First-principles data

Crystal; Space group; System; Method; Remark; Result
ferroelectric LiNbO₃; R3c, #161; bromine on the oxygen site (BrO); HSE06; "a lower state may be missing; a charge may not be stable; the host's gap is unsure; this method missed its lab check"; "(1+/0) charge transition level above the VBM 4.54 eV; (1+/0) charge transition level below the CBM 0.59 eV; (0/1−) charge transition level above the VBM 4.73 eV; (0/1−) charge transition level below the CBM 0.40 eV"
MgO; -; pair made of nitrogen on the oxygen site and titanium on the magnesium site (NO–TiMg), in its lowest form at each charge; r2SCAN; not checked against measurements; "(1+/0) charge transition level above the VBM 3.55 eV; pressure coefficient of the (+1/0) transition level relative to the valence band maximum 7 meV/GPa; linear pressure coefficient of E_CBM − ε(+1/0) 54 meV/GPa"
Al₈SbAs₇; F4̄3m, #216; carbon on the antimony site (CSb), an ordered alloy; r²SCAN with HSE06 band edges + a hydrogenic model with r²SCAN's band mass; this method missed its lab check; "(0/1−) charge transition level above the VBM 0.08 eV; (0/1−) charge transition level below the CBM 1.57 eV"
GaP; -; antimony on the gallium site (SbGa), net spin 1 μB at charge +1 and 0 μB at charge 0; DD-r²SCAN; -; "(1+/0) charge transition level above the VBM 1.43 eV; (1+/0) charge transition level below the CBM 0.92 eV"
cuprite (Cu₂O); -; zinc on the copper site (ZnCu), net spin 0 μB at charge +1 and 1 μB at charge 0; r2SCAN; this method missed its lab check; "(1+/0) charge transition level above the VBM 0.46 eV; (1+/0) charge transition level below the CBM 0.33 eV"
Si₂N₂O; Cmc2₁, #36; bismuth on the silicon site (BiSi), net spin 0 μB at charge -1 and 1 μB at charge -2; HISS; "it has rearranged away from the named sites; one charge is never the lowest (negative U); this method missed its lab check"; "(1−/2−) charge transition level above the VBM 6.66 eV; (1−/2−) charge transition level below the CBM 0.77 eV"
cubic Y2O3; Ia-3; N on O's site, net spin 1 μB at charge +4 and 2 μB at charge +3, in a metastable form at charge +3; HSE06; "it has rearranged away from the named sites; one charge is never the lowest (negative U)"; "(4+/3+) charge transition level above the VBM 2.88 eV; (4+/3+) charge transition level below the CBM 2.77 eV"
GaN; -; pair made of cadmium on the gallium site and a nitrogen vacancy defect (CdGa–VN), in its lowest form at each charge; HSE06; not checked against measurements; "(2+/0) charge transition level above the VBM 0.64 eV; pressure coefficient of the (+2/0) transition level relative to the valence band maximum -38 meV/GPa; linear pressure coefficient of E_CBM − ε(+2/0) 77 meV/GPa"
4H-SiC; P6₃mc, #186; pair made of boron on the carbon site and a silicon vacancy defect (BC–VSi), on the hexagonal site of Si and the quasi-cubic site of C, net spin 2 μB at charge -1 and 1 μB at charge -2; HSE06; the same atoms are lower as another defect; "(1−/2−) charge transition level above the VBM 2.36 eV; (1−/2−) charge transition level below the CBM 0.78 eV"
monoclinic HfO2; P21/c; C on O's site next to La on Hf's site, on the O site with 4 Hf neighbours at a mean 2.20 Å, net spin 1 μB at charge 0 and 0 μB at charge -1; HISS; this method missed its lab check; "(0/1−) charge transition level above the VBM 3.87 eV; (0/1−) charge transition level below the CBM 2.70 eV"
Ge₄Se₃S; P1̄, #2; niobium on the germanium site (NbGe), an ordered alloy, on the 2i site with 1 S + 2 Se neighbours at a mean 2.53 Å; HSE06; less sure for a partly filled d or f shell; "(1+/0) charge transition level above the VBM 0.58 eV; (1+/0) charge transition level below the CBM 0.88 eV; (0/1−) charge transition level above the VBM 1.26 eV; (0/1−) charge transition level below the CBM 0.21 eV"
AlN; -; pair made of calcium on the aluminum site and lithium on the aluminum site (CaAl–LiAl), in its lowest form at each charge; r2SCAN; "its two charges lie on unlike sites or axes; not checked against measurements"; "(0/2−) charge transition level above the VBM 0.97 eV; pressure coefficient of the (0/-2) transition level relative to the valence band maximum 3 meV/GPa; linear pressure coefficient of E_CBM − ε(0/-2) 39 meV/GPa"